Compound & Symmetry & System & Functional & Result & experiment \\
\hline
RuSn2 & I4/mcm & - & SevenNet-l3i5 (machine-learned potential) & G_Hill 24.16 GPa; Young's modulus E in the Hill approximation 67.22 GPa; C11 137.3 GPa; C12 86.87 GPa; C13 82.25 GPa; C33 147.6 GPa & - \\
TiSiO4 & Cmmm, orthorhombic & (010) face, 12.6 Å film & r2SCAN & ionization potential 8.0 eV & - \\
Cs4CaF5 & I4/m, tetragonal & (001) face, 9.0 Å film & r2SCAN & mean NN distance 2.501 Å; extent of the slab's atomic coordinates along the surface normal 7.318 Å; shortest interatomic distance 2.205 Å & - \\
Ba3CaZn4Sn4 & C2/m, monoclinic & - & PBEsol & E_form -0.5 eV atom⁻¹ & - \\
Cs2CuAuCl2Br4 & I4/mmm, tetragonal & (100) face, 11.2 Å film & PBEsol & calculated direct band gap 0.545 eV & - \\
Ca8BiSb5 & I-4, tetragonal & - & optB86b-vdW & density of states within about 0.4 eV of the Fermi energy 0.622 states/eV per atom & - \\
FeCo2Ga & P4/mmm & neutral Fe vacancy, 32-atom cell & PBEsol & average outward displacement of the defect's nearest neighbors 0.017 Å; maximum displacement of a host atom from its unrelaxed position 0.049 Å & - \\
open-framework Si (Si24) & - & substitutional Nb (site 2 of 3), 1 in 36 & PBEsol & cell spin magnetic moment 1 Bohr magnetons; maximum atom-resolved spin moment 0.533 Bohr magnetons & - \\
YPd2Sn & P63/mmc, hexagonal & (10-10) face, 3.9 Å film & HSE06 & calculated band gap Eg 0.0 eV & bulk YPd2Sn (D0_3 (BiF3 type), Fm-3m): band gap = 0 eV (a metal, no gap) \\
Ag5Cu4 & I4/mmm & (110) surface, 8.0 Å film & EAM (force field) & γ_surf 1.2 J/m^2 & - \\
Zr5Sn4 & P63/mcm, hexagonal & Zr-site Hf (7-fold site), 1 in 20 & HSE06 & density of states within about 0.4 eV of the Fermi energy 0.440 states/eV per atom & - \\
TaAsO5 & P4/n & (100) surface, 6.6 Å film & r2SCAN & ionization potential 8.5 eV & - \\